Calculations on Rb2KMoF6 (Fm-3m) with r²SCAN+U yield a computed minimum vertical gap between the valence and conduction bands of 4.00 eV.

With DFT-HSE06, we obtain for Tl2SeO4 (P-3m1) a computed minimum vertical gap between the valence and conduction bands of 4.10 eV.

Calculations on Ca3V2O8 (R-3m) with r²SCAN+U yield a computed minimum vertical gap between the valence and conduction bands of 3.95 eV. In the lab, Ca3V2O8 (R3c) shows an optical gap of 3.5 eV (fundamental absorption boundary, optical absorption).

With DFT-HSE06, we obtain for CaGeSiO5 (C2/c) a computed minimum vertical gap between the valence and conduction bands of 5.86 eV.

Calculations on TlTaCl6 (F-43m) with DFT-HSE06 yield a computed minimum vertical gap between the valence and conduction bands of 3.73 eV.

Calculations on ScF3 (Pnma) with DFT-HSE06 yield a computed minimum vertical gap between the valence and conduction bands of 8.38 eV.

Calculations on Li4SrN2 (I41/amd) with DFT-HSE06 yield a computed minimum vertical gap between the valence and conduction bands of 2.08 eV.

Calculations on Pb2TiVO6 (P4mm) with r²SCAN+U yield a computed minimum vertical gap between the valence and conduction bands of 1.65 eV.

With HSEsol, we obtain for BaCaP2Se6 (P21) a computed minimum vertical gap between the valence and conduction bands of 3.18 eV, a calculated density of 4.49 g/cm^3 and an energy above the convex hull of competing phases of 9 meV per atom.

Calculations on BaZr(PO4)2 (P-3m1) with DFT-r2SCAN yield a computed minimum vertical gap between the valence and conduction bands of 4.62 eV.

Calculations on LuHgF3 (Pm-3m) with DFT-HSE06 yield a computed minimum vertical gap between the valence and conduction bands of 4.33 eV, a calculated density of 8.37 g/cm^3 and an energy above the convex hull of competing phases of 201 meV per atom.

With r²SCAN+U, we obtain for KCoIO6 (P312) a computed minimum vertical gap between the valence and conduction bands of 1.80 eV.

Calculations on CsTl2BrF2 (P63/mmc) with DFT-HSE06 yield a computed minimum vertical gap between the valence and conduction bands of 3.91 eV.

Calculations on BaFe3O6 (C2/m) with r²SCAN+U yield a computed minimum vertical gap between the valence and conduction bands of 0.73 eV.

With DFT-HSE06, we obtain for xenotime-type ScAsO4 a computed minimum vertical gap between the valence and conduction bands of 6.00 eV.

Calculations on Cd2AlPN4 (I-4) with r²SCANh yield a computed minimum vertical gap between the valence and conduction bands of 3.51 eV, a calculated density of 5.93 g/cm^3 and an energy above the convex hull of competing phases of -34 meV per atom.

Calculations on NbVO4 (I41md) with HSE06+D3 yield a computed minimum vertical gap between the valence and conduction bands of 2.42 eV and a calculated density of 5.33 g/cm^3.

With DFT-HSE06, we obtain for PbMg(TeO3)2 (P3m1) a computed minimum vertical gap between the valence and conduction bands of 4.40 eV.

With r²SCAN+U, we obtain for Rb2CoF6 (Fm-3m) a computed minimum vertical gap between the valence and conduction bands of 2.40 eV.

With DFT-r2SCAN, we obtain for K2ThCl6 (I4/mmm) a computed minimum vertical gap between the valence and conduction bands of 4.54 eV.

With DFT-HSE06, we obtain for AgAuS (Cc) a computed minimum vertical gap between the valence and conduction bands of 1.34 eV.

Calculations on MgPoO3 (P63) with DFT-HSE06 yield a computed minimum vertical gap between the valence and conduction bands of 4.97 eV.

With DFT-r2SCAN, we obtain for MgBe2Nb2S6 (Pc) a computed minimum vertical gap between the valence and conduction bands of 1.46 eV.

Calculations on KAg2NbS4 (Ama2) with HSEsol yield a computed minimum vertical gap between the valence and conduction bands of 2.79 eV and a calculated density of 3.59 g/cm^3.